triclinic Ta2WSnS8 (space group P1), Se on the S site (Se_S) (site 4 of 8), 1/16 substitution by SOGGA11 -> density of states within about 0.4 eV of the Fermi energy 0.353 states/eV per atom
CsCl-type RhIn, Pb on the Rh site (Pb_Rh), 1/16 substitution by r²SCAN -> density of states within about 0.4 eV of the Fermi energy 0.494 states/eV per atom
Hf2Nb2TiC5 (space group R3m), neutral Hf vacancy (site 1 of 2), 40-atom cell by PBEsol -> density of states within about 0.4 eV of the Fermi energy 0.259 states/eV per atom
Sr2CaLaIr (space group P4/mmm), Ni substituting for Ir, 1 in 6 by vdW-DF-C09 -> density of states within about 0.4 eV of the Fermi energy 0.758 states/eV per atom
V12MnAl3 (space group Pmmm), neutral V vacancy (site 1 of 5), 32-atom cell by LDA -> density of states within about 0.4 eV of the Fermi energy 1.237 states/eV per atom
cubic RuPdGaAl (space group F-43m), Ni on the Al site (Ni_Al), Ni doping level: 12.5% by HSE06 -> density of states within about 0.4 eV of the Fermi energy 0.248 states/eV per atom
rhombohedral Ti4VC2N3 (space group R3m), O on the N site (O_N) (site 3 of 3), 1/12 substitution by r²SCAN -> density of states within about 0.4 eV of the Fermi energy 0.373 states/eV per atom
Pd5SnTe2, neutral Pd-on-Sn antisite (Pd_Sn) in a sheet, simulation box of 32 atoms by r2SCAN+D3(BJ) -> density of states within about 0.4 eV of the Fermi energy 0.523 states/eV per atom
TiTaW6 (space group P4/mmm), Pb substituting for Ta, 1 in 4 by PBEsol -> density of states within about 0.4 eV of the Fermi energy 0.612 states/eV per atom
hexagonal HfAuZn4 (space group P6/mmm), neutral Au vacancy (V_Au), simulation box of 36 atoms by HSEsol -> density of states within about 0.4 eV of the Fermi energy 0.306 states/eV per atom
CsCl-type PdIn, Al on the Pd site (Al_Pd), 1/16 substitution by HSE06 -> density of states within about 0.4 eV of the Fermi energy 0.265 states/eV per atom
monoclinic Y6BiSe5 (space group C2/m) by BEEF-vdW -> density of states within about 0.4 eV of the Fermi energy 0.472 states/eV per atom
tetragonal Ca2Mg5Y (space group I4/mmm), neutral H at an interstitial site (H_i), simulation box of 32 atoms by HSE06 -> density of states within about 0.4 eV of the Fermi energy 0.529 states/eV per atom
Mg4RhNi (space group I422) by LDA -> density of states within about 0.4 eV of the Fermi energy 0.457 states/eV per atom
trigonal Zr3PtPd2Zn3 (space group P31m), In on the Pd site (In_Pd), 1/6 substitution by r²SCAN -> density of states within about 0.4 eV of the Fermi energy 0.621 states/eV per atom
triclinic Sc3Te4 (space group P-1), I on the Te site (I_Te) (4-fold site), 1/20 substitution by GAM -> density of states within about 0.4 eV of the Fermi energy 0.514 states/eV per atom